Simulation summary

crystal & case & theory & remark & result \\
\hline
first transition state in the aqueous cleavage of the Si-Ge bond of Si(GeH3)(OH)2-GeH3 (a cluster model of SiGe) by HF with HCl & 3 further explicit waters, etchant at 1 mol/L, its parts already together, associative path; at this point: Si-F forms and H transfer & B3LYP-D4/C-PCM & - & Si-Ge distance (bond to the leaving group) 2.398 Å; magnitude of the imaginary frequency 131 cm-1; Si-F distance (forming bond) 2.081 Å; angle between the forming bond and the bond to the leaving group 80 degrees \\
first transition state in the aqueous cleavage of the Si-Ge bond of SiH2(GeH3)-GeH3 (a cluster model of SiGe) by HF with acetic acid & 3 further explicit waters, etchant at 1 mol/L, its parts already together, associative path; at this point: Si-F forms and 2 H transfers & B3LYP-D4/C-PCM & - & Si-Ge distance (bond to the leaving group) 2.485 Å; magnitude of the imaginary frequency 460 cm-1; Si-F distance (forming bond) 2.022 Å; angle between the forming bond and the bond to the leaving group 178 degrees \\
first transition state (TS1) of Si–Ge bond cleavage by H2O, assisted by HF, in the Si(GeH$_3$)(OH)$_2$-GeH$_3$ cluster model of SiGe in water & 3 further explicit waters, etchant at 1 mol/L, direct path with no adduct; at this point: Si-O forms, Si-Ge breaks and H transfer & B3LYP-D4/C-PCM & - & Si-Ge distance (bond to the leaving group) 3.016 Å; magnitude of the imaginary frequency 94 cm-1; Si-O distance (forming bond) 1.723 Å; angle between the forming bond and the bond to the leaving group 176 degrees \\
second transition state in the aqueous oxidation of the Si-Ge bond of SiH(GeH3)(OH)-GeH3 (a cluster model of SiGe) by HO2⁻ & 3 further explicit waters, etchant at 1 mol/L, multistep oxidation; at this point: Ge-O forms, Si-Ge breaks, O-O breaks and H transfer & B3LYP-D4/C-PCM & - & Si-Ge distance (bond to the leaving group) 2.597 Å; magnitude of the imaginary frequency 396 cm-1 \\
the intermediate in the aqueous oxidation of the Si-Ge bond of SiH2F-GeH3 (a cluster model of SiGe) by H2O2 & 3 further explicit waters, etchant at 1 mol/L, multistep oxidation; at this point: adduct & B3LYP-D4/C-PCM & - & Si-Ge distance (bond to the leaving group) 2.411 Å; Si-O distance (new bond) 1.918 Å; angle between the new bond and the bond to the leaving group 85 degrees \\
SiH$_2$(OH)-GeH$_3$ cluster model of SiGe at the first transition state of silicon–germanium bond scission by HF$_2$⁻ in water & 3 further explicit waters, etchant at 1 mol/L, associative path; at this point: Si-F forms and 2 H transfers & B3LYP-D4/C-PCM & - & Si-Ge distance (bond to the leaving group) 2.387 Å; magnitude of the imaginary frequency 227 cm-1; Si-F distance (forming bond) 2.416 Å; angle between the forming bond and the bond to the leaving group 77 degrees \\
second intermediate of Si-Ge bond breaking in the aqueous etching of SiGe by HF (modeled with the SiH(OH)$_2$-GeH$_3$ cluster) & 3 further explicit waters, etchant at 1 mol/L, associative path; at this point: with the bond broken and a new group on the center & B3LYP-D4/C-PCM & - & Si-Ge distance (bond to the leaving group) 4.468 Å; Si-F distance (new bond) 1.617 Å; angle between the new bond and the bond to the leaving group 138 degrees \\
second transition state in the aqueous oxidation of the Si-Ge bond of Si(GeH3)(OH)2-GeH3 (a cluster model of SiGe) by H2O2 with HF & 3 further explicit waters, etchant at 1 mol/L, its parts already together, multistep oxidation; at this point: Ge-O forms, Si-Ge breaks, O-O breaks and H transfer & B3LYP-D4/C-PCM & - & Si-Ge distance (bond to the leaving group) 2.527 Å; magnitude of the imaginary frequency 462 cm-1 \\
the intermediate in the aqueous oxidation of the Si-Ge bond of Si(GeH3)2(OH)-GeH3 (a cluster model of SiGe) by HO2⁻ & 3 further explicit waters, etchant at 1 mol/L, multistep oxidation; at this point: adduct & B3LYP-D4/C-PCM & - & Si-Ge distance (bond to the leaving group) 2.425 Å \\
first-formed intermediate in the aqueous reaction of HF$_2$⁻ with the SiGe model cluster Si(OH)$_3$-GeH$_3$ that breaks the silicon–germanium bond & 3 further explicit waters, etchant at 1 mol/L, associative path; at this point: adduct & B3LYP-D4/C-PCM & - & Si-Ge distance (bond to the leaving group) 2.401 Å; Si-F distance (new bond) 1.773 Å; angle between the new bond and the bond to the leaving group 86 degrees \\
second transition state in the aqueous oxidation of the Si-Ge bond of Si(GeH3)2F-GeH3 (a cluster model of SiGe) by HO2⁻ & 3 further explicit waters, etchant at 1 mol/L, multistep oxidation; at this point: Ge-O forms, Si-Ge breaks, O-O breaks and H transfer & B3LYP-D4/C-PCM & - & Si-Ge distance (bond to the leaving group) 2.547 Å; magnitude of the imaginary frequency 418 cm-1 \\
first transition state in the aqueous cleavage of the Si-Ge bond of SiH2(GeH3)-GeH3 (a cluster model of SiGe) by OH⁻ with N(CH3)4⁺ & 3 further explicit waters, etchant at 1 mol/L, its parts already together, associative path; at this point: Si-O forms & B3LYP-D4/C-PCM & a structure keeps a stray imaginary mode; the vibrations don't confirm a saddle & Si-Ge distance (bond to the leaving group) 2.385 Å; magnitude of the imaginary frequency 11 cm-1; Si-O distance (forming bond) 2.319 Å; angle between the forming bond and the bond to the leaving group 82 degrees \\
first intermediate in the aqueous cleavage of the Si-Ge bond of SiH2(GeH3)-GeH3 (a cluster model of SiGe) by HF2⁻ with NH4⁺ & 3 further explicit waters, etchant at 1 mol/L, its parts already together, associative path; at this point: adduct & B3LYP-D4/C-PCM & - & Si-Ge distance (bond to the leaving group) 2.396 Å; Si-F distance (new bond) 1.858 Å; angle between the new bond and the bond to the leaving group 91 degrees \\
first transition state in the aqueous oxidation of the Si-Ge bond of SiH(GeH3)F-GeH3 (a cluster model of SiGe) by peracetic acid & 3 further explicit waters, etchant at 1 mol/L, multistep oxidation; at this point: Si-O forms and H transfer & B3LYP-D4/C-PCM & - & Si-Ge distance (bond to the leaving group) 2.402 Å; magnitude of the imaginary frequency 276 cm-1; Si-O distance (forming bond) 2.091 Å; angle between the forming bond and the bond to the leaving group 82 degrees \\
the third transition state in the aqueous cleavage of the Si-Ge bond of SiH2(OH)-GeH3 (a cluster model of SiGe) by HF2⁻ & 3 further explicit waters, etchant at 1 mol/L, associative path; at this point: H transfer & B3LYP-D4/C-PCM & - & Si-Ge distance (bond to the leaving group) 7.486 Å; magnitude of the imaginary frequency 790 cm-1 \\
intermediate in the aqueous cleavage of the Si-Ge bond of SiH2(GeH3)-GeH3 (a cluster model of SiGe) by water (helped by F⁻) & 3 further explicit waters, etchant at 1 mol/L, direct path with no adduct; at this point: with the bond broken and a new group on the center & B3LYP-D4/C-PCM & - & Si-Ge distance (bond to the leaving group) 5.133 Å; Si-O distance (new bond) 1.663 Å; angle between the new bond and the bond to the leaving group 57 degrees \\